| Compound | Symmetry | Theory | Remark | Result |
|---|---|---|---|---|
| Zn4CuBa | C2/m | r2SCAN | - | interband contribution to ε_2 at 3 eV 9.4; interband contribution to ε_2 at 5 eV 3.9 |
| Pt14WNb | P4/mmm | r2SCAN | - | lightness in the CIE L*a*b* color space 86; CIELAB a* 1; yellowness (b*) 2; C* 2 |
| V3Co | Pm-3n | r2SCAN | - | lightness in the CIE L*a*b* color space 87; CIELAB a* -3; yellowness (b*) 6; C* 6 |
| VTlKCl4 | I4mm | r²SCAN+U+rVV10 | - | distance between the nearest vanadium and chlorine atoms 2.45 Å; distance between the nearest thallium and chlorine atoms 3.08 Å; distance between the nearest potassium and chlorine atoms 3.09 Å |
| C10H14N2NiO6 | P21 | r²SCAN+rVV10 | - | N 2p PDOS per atom integrated over occupied states 3.6; centroid of the occupied N 2p PDOS (E_VBM = 0) -5.47 eV; H 1s PDOS per atom integrated over occupied states 0.6; centroid of the occupied H 1s PDOS (E_VBM = 0) -6.60 eV; Ni 3d PDOS per atom integrated over occupied states 8.3; centroid of the occupied Ni 3d PDOS (E_VBM = 0) -1.48 eV |
| Al4PdNiSr2 | Amm2 | r2SCAN | - | stiffness coefficient c11 118 GPa; stiffness coefficient c12 46.0 GPa; stiffness coefficient c13 32.8 GPa; stiffness coefficient c22 142 GPa; stiffness coefficient c23 26.6 GPa; stiffness coefficient c33 78.0 GPa |
| SnIn3Pt4Y2 | P-4m2 | r2SCAN | - | In 5p PDOS per atom integrated over occupied states 2.3; barycentre of the filled part of the In 5p band referenced to the Fermi energy -3.37 eV; Sn 5s PDOS per atom integrated over occupied states 1.3; barycentre of the filled part of the Sn 5s band referenced to the Fermi energy -8.14 eV; Sn 5p PDOS per atom integrated over occupied states 2.8; barycentre of the filled part of the Sn 5p band referenced to the Fermi energy -3.79 eV |
| MgBi2 | C2/m | r²SCAN+rVV10 | - | volume 29.0 Å3/atom |
| Ba2CuZn6Al | R-3m | r2SCAN | - | Ba 5p PDOS per atom integrated over occupied states 6.0; barycentre of the filled part of the Ba 5p band referenced to the Fermi energy -13.89 eV; Cu 3d PDOS per atom integrated over occupied states 9.8; barycentre of the filled part of the Cu 3d band referenced to the Fermi energy -3.42 eV; Zn 3d PDOS per atom integrated over occupied states 10; barycentre of the filled part of the Zn 3d band referenced to the Fermi energy -7.45 eV |
| HfRb2Cl4F2 | C2/m | HSE06 | - | theoretical bandgap energy 5.69 eV |
| PtMoVTi | F-43m | r2SCAN | metallic, and in good metals electrons carry most of the heat | κ_el at 300 K from the Wiedemann–Franz relation 15 W/m-K; bulk-to-shear modulus ratio 2.39; longitudinal sound velocity 5.43 km/s; v_t 2.81 km/s; mean sound velocity v_m 3.15 km/s; Θ_D 381 K; minimum lattice thermal conductivity κ_min 1.0 W/m-K |
| ThBaNa2Te4 | P2/m | HSE06 | - | theoretical bandgap energy 1.85 eV |
| WLa2O6 | P2/c | r²SCAN shifted to the HSE06 gap | - | n(0) 2.11; high-frequency dielectric constant ε_∞ 4.44; index of refraction n for 589 nm light 2.16; long-wavelength refractive-index anisotropy 0.078; birefringence at a wavelength of 589 nm 0.090; Abbe number 30 |
| InAgPtRh | F-43m | r2SCAN | - | average net Bader charge per Rh atom -0.29 e; average net Bader charge per Pt atom -0.67 e; average net Bader charge per Ag atom 0.11 e; average net Bader charge per In atom 0.86 e |
| Al3Ta5B | P63/mcm | r2SCAN | - | average Bader volume of Ta 17.2 Å3; average Bader volume of Al 14.2 Å3; average Bader volume of B 11.9 Å3 |
| Zr5Sn3Te | P63/mcm | r2SCAN | - | average Bader volume of Zr 17.3 Å3; average Bader volume of Sn 30.1 Å3; average Bader volume of Te 26.1 Å3 |
| Al4Sr3O9 | P-1 | r2SCAN | - | average net Bader charge per Sr atom 1.64 e; average net Bader charge per Al atom 2.55 e; average net Bader charge per O atom -1.68 e |
| GaBe2NaF8 | C2/m | r²SCAN shifted to the HSE06 gap | - | n(0) 1.36; high-frequency dielectric constant ε_∞ 1.85; index of refraction n for 589 nm light 1.36; long-wavelength refractive-index anisotropy 0.007; birefringence at a wavelength of 589 nm 0.007; Abbe number 120 |
| PdTaTi2 | P4/mmm | r2SCAN | metallic, and in good metals electrons carry most of the heat | κ_el at 300 K from the Wiedemann–Franz relation 33 W/m-K; bulk-to-shear modulus ratio 4.09; longitudinal sound velocity 4.71 km/s; v_t 2.02 km/s; mean sound velocity v_m 2.29 km/s; Θ_D 268 K; minimum lattice thermal conductivity κ_min 0.76 W/m-K |
| Mn2TlK3Br9 | P-3m1 | HSE06 | - | theoretical bandgap energy 0.00 eV |
| C16H12FeO2Se | P-1 | r²SCAN+rVV10 | - | O 2p PDOS per atom integrated over occupied states 4.4; centroid of the occupied O 2p PDOS (E_VBM = 0) -7.19 eV; Se 4p PDOS per atom integrated over occupied states 4.1; centroid of the occupied Se 4p PDOS (E_VBM = 0) -2.93 eV |
| Cd2Eu2KSb3 | Pnma | r²SCAN+rVV10 | - | average Bader volume of K 21.6 Å3; average Bader volume of Eu 22.4 Å3; average Bader volume of Cd 24.0 Å3; average Bader volume of Sb 42.1 Å3 |
| IrMo3 | Pm-3n | r2SCAN | - | Fermi-level DOS projected onto Mo 4d orbitals (per eV per Mo atom) 1.02; Fermi-level DOS projected onto Ir 5d orbitals (per eV per Ir atom) 1.10 |
| RhMnSrGe2 | I-4m2 | r2SCAN | - | stiffness coefficient c11 147 GPa; stiffness coefficient c12 44.5 GPa; stiffness coefficient c13 53.5 GPa; stiffness coefficient c33 110 GPa; stiffness coefficient c44 60.7 GPa; stiffness coefficient c66 49.1 GPa |